Computed values

wurtzite GaN (P63mc), Al on Ga's site next to a vacancy of Ga, charge -1, spin 1, about C1 symmetry, nucleus: Ga with 4 N at 1.92 to 1.95 Å, 1.93 Å from the atom with the most spin
functional: hybrid DFT (HSE06)
remark: the isotropic part lacks core polarization
A_iso(⁶⁹Ga): -48.0 MHz
b(⁶⁹Ga) (axial hf term, A∥ = a + 2b): 1.47 MHz

β-gallium(III) oxide, Al_Ga–V_Ga, charge -1, spin 1, on the Ga site with 4 O at a mean 1.84 Å and the Ga site with 4 O at a mean 1.84 Å, about C2h symmetry, nucleus: Ga with 6 O at 1.92 to 2.09 Å, 1.97 Å from the atom with the most spin, mean of 4 alike
functional: PBEsol on HSE06 geometries
remark: the isotropic part lacks core polarization
A_iso(⁶⁹Ga): -46.6 MHz
b(⁶⁹Ga) (axial hf term, A∥ = a + 2b): 0.08 MHz

InGaZnO4 (P2/m), Li on Zn's site next to interstitial H, Ga and Zn ordered in rows, charge +1, spin 1/2, about C1 symmetry, nucleus: Ga with 5 O at 1.85 to 2.10 Å, 1.98 Å from the atom with the most spin
functional: hybrid DFT (HSE06)
remark: the isotropic part lacks core polarization
A_iso(⁶⁹Ga): -61.2 MHz
b(⁶⁹Ga) (axial hf term, A∥ = a + 2b): -1.00 MHz